Formula, Case, Functional, Remark, Result
"CH₃C(CH₂)NC(CH₃)NC(CH₂)CH₂ adsorbed at the Ni-terminated (100) face of δ-Ni₂Si, with axes b < a < c", -, r2SCAN+rVV10//rev-vdW-DF2, the same calculation in rev-vdW-DF2 missed its lab check, "energy of formation from CH₄(g), NH₃(g) and H₂(g) 7.64 eV"
saddle point for the gas-phase AlH(CH₃)₂ + Si₂Cl₆ → Al(SiCl₃)(CH₃)₂ + SiHCl₃ silylation reaction, singlet pathway, ωB97X-D3(BJ), -, breaking Al–H bond length 1.85 Å; bond order (Mayer) of the Al–H bond undergoing cleavage 0.27; d(Si–Si) of the breaking bond 2.52 Å; Mayer bond order (MBO) of the Si–Si bond being broken 0.70; d(Al–Si) of the forming bond 2.82 Å; MBO of the forming Al–Si bond 0.13
clean (-111) surface of monoclinic HfO₂, "ordered monolayer of the thiol C2H6S (R-SH → RS* + H*, R = ethyl, H* on a surface anion), grafting density 2.29 molecules/nm², 1 per simulation cell", BEEF-vdW on rev-vdW-DF2 geometries, this kind of calculation missed its lab check; such changes were mostly too negative, coating-induced vacuum level shift without band bending -0.71 eV
"t-ZrO₂ (100) slab in vacuum (P42/nmc, 8 cation layers)", "Miller indices based on a 3.6 × 3.6 × 5.2 Å unit cell, each surface carrying 3 extra O in peroxide form per 37 Å² cell", one-shot HSE06 on r2SCAN+rVV10 orbitals and geometries, not checked against measurements, energy of the parent bulk crystal relative to the bulk monoclinic (P21/c) phase 96.6 meV per cation
amorphous In-Ga mixed oxide with a molar In-to-Ga ratio of 1:2, "In atom (bonded to 6 O; 2.52 Å from the defect) at an O vacancy (charge +2; the missing O was bonded to 4 In; nearest metals In at 2.0 Å, In at 2.2 Å, In at 2.5 Å, Ga at 3.2 Å and In at 3.5 Å)", LAK on r2SCAN geometries, "such values missed their lab check, which had only other elements; a learned potential made the glass; includes a lasting rearrangement of the glass; the sign means little, as η is near 1", ¹¹⁵In C_Q -280 MHz
the gas-phase dissociative ionization e⁻ + WOCl3 → WOCl2 + Cl⁺ + 2 e⁻, -, r2SCAN-D4//ωB97X-D3(BJ), not checked against measurements; a ground state's spin is unsure, 0 K thermochemical threshold energy 16.95 eV
gas-phase reaction GaH2Br → GaHBr + H, -, a collision-limit estimate on ωB97M(2)//PBE0-D3(BJ), not checked against measurements, log₁₀ of the upper-bound high-pressure-limit rate coefficient in s⁻¹ at 200 °C -19.2; log₁₀ of the upper-bound high-pressure-limit rate coefficient in s⁻¹ at 300 °C -12.9; log₁₀ of the upper-bound high-pressure-limit rate coefficient in s⁻¹ at 400 °C -8.5
decomposition of adsorbed Rh(CH₃)Cl₂ to adsorbed RhCl₂ and adsorbed CH₃ on Al/Rh-terminated RhAl(110), -, r2SCAN+rVV10//rev-vdW-DF2, the same calculation in rev-vdW-DF2 missed its lab check, activation energy from the adsorbed reactant 0.65 eV
the gas-phase dissociation SiFBrI⁻ → SiFI⁻ + Br, -, ωB97M-V//ωB97X-D3(BJ), not checked against measurements, dissociation energy at 0 K 4.04 eV
HCHO* → HCO* + H* on Pt(111), -, RPBE//rev-vdW-DF2, not checked against measurements, reaction energy at infinite separation of the adsorbed species -0.94 eV
2H-WS₂ (P63/mmc) doped on the W site to V/(V + W) = 12.5% (2.3×10²¹ cm⁻³), "layered bulk crystal, periodic neutral dopants, pristine r2SCAN+rVV10 cell, no SOC", HSE06 on r2SCAN+rVV10 geometries, this method missed its lab check, rigid-band optical mass of the undoped host at the same hole density 0.779 m_0; unscreened plasma energy of the undoped host in the rigid-band approximation at the same hole concentration 2.02 eV
diffusion of the Cu self-interstitial along the metastable form of the coincidence interface of Al-terminated θ-CuAl2(001) with Ta-terminated WC-type TaN(0001), "3:15 supercell match, relative rotation 15°, with the strain (0.1% and -3.7%) applied to TaN", RPBE, the same calculation in r2SCAN missed its lab check; an idealized interface; the clean interface may be only metastable, defect formation energy at the boundary minus that of the same defect in bulk CuAl₂ -1.00 eV